Simulation summary

- single Zr-for-Ti substitution 4.0 Å under the terminating Al plane of Al3Ti(110): rev-vdW-DF2 (remark: this method missed its lab check on pure metals) formation energy of substitutional Zr on the Ti site (referenced to the elemental solids) -0.12 eV
- Sc-doped Pd(100) (one substitutional Sc in the topmost layer): BEEF-vdW on rescaled rev-vdW-DF2 geometries (remark: the same calculation in rev-vdW-DF2 missed its lab check on pure metals) formation energy of substitutional Sc on the Pd site (referenced to the elemental solids) -3.25 eV, segregation energy relative to the equivalent site 3.9 Å below the surface (negative if this site is favored) 0.47 eV
- ferromagnetic Co(0001) slab with one Ir-for-Co substitution 1.9 Å below the surface: BEEF-vdW on rescaled rev-vdW-DF2 geometries (remark: the same calculation in rev-vdW-DF2 missed its lab check on pure metals) ΔE for host + Ir(s) → host with Ir replacing one Co + Co(s, ferromagnetic) 0.25 eV, segregation energy relative to the equivalent site 4.0 Å below the surface (negative if this site is favored) 0.12 eV
- TiN(100) with one Ti at 0.2 Å depth replaced by Mn: RPBE on rescaled rev-vdW-DF2 geometries (remark: the same calculation in rev-vdW-DF2 missed its lab check on pure metals) substitution energy E_sub (references: gas-phase Mn atom, bulk solid Ti) -0.48 eV, segregation energy relative to the equivalent site 4.2 Å below the surface (negative if this site is favored) -0.34 eV
- substitutional Pt at the Ti site 5.1 Å below the Si/Ti-terminated Ti5Si3(0001) surface: RPBE on rescaled rev-vdW-DF2 geometries (remark: the same calculation in rev-vdW-DF2 missed its lab check on pure metals) formation energy of substitutional Pt on the Ti site (referenced to the elemental solids) 0.33 eV
- Bi atom occupying an Zr site in amorphous Ni50Zr50, average over sites: RPBE on r²SCAN geometries (remark: not checked against measurements; a learned potential made the glass; only 2 sites gave a value) substitution energy relative to bulk Bi and bulk Zr 0.36 eV
- substitutional Ta at the Si site 1.9 Å below the Co/Si-terminated CoSi2(110) surface: RPBE on rescaled rev-vdW-DF2 geometries (remark: the same calculation in rev-vdW-DF2 missed its lab check on pure metals) formation energy of substitutional Ta on the Si site (referenced to the elemental solids) 0.26 eV, segregation energy relative to the equivalent site 3.8 Å below the surface (negative if this site is favored) -0.20 eV
- H_Co defect 0.1 Å beneath the Co/Si-terminated (100) surface of CoSi, H in a side position in the vacancy, including vacancy formation: rev-vdW-DF2 (remark: this method missed its lab check on pure metals; the clean slab may be magnetic) substitution energy of H for Co, H from gaseous ½ H2, Co returned to ferromagnetic solid Co 0.47 eV
- ferromagnetic Ni(100) slab with one Si-for-Ni substitution 5.2 Å below the surface: r²SCAN+rVV10 on rescaled rev-vdW-DF2 geometries (remark: the same calculation in rev-vdW-DF2 missed its lab check on pure metals) ΔE for host + Si(s) → host with Si replacing one Ni + Ni(s, ferromagnetic) -1.56 eV
- K on Ti's site in amorphous TiB2, mean over sites: RPBE on r²SCAN geometries (remark: not checked against measurements; a learned potential made the glass) substitution energy relative to bulk K and bulk Ti 6.45 eV
- substitutional Ir at the Co site 4.1 Å below the Al/Co-terminated CoAl(110) surface: BEEF-vdW on rescaled rev-vdW-DF2 geometries (remark: the same calculation in rev-vdW-DF2 missed its lab check on pure metals) ΔE for host + Ir(s) → host with Ir replacing one Co + Co(s, ferromagnetic) -0.61 eV
- K atom occupying an Ru site in amorphous Ru72B28, average over sites: r2SCAN (remark: not checked against measurements; a learned potential made the glass) substitution energy relative to bulk K and bulk Ru 4.65 eV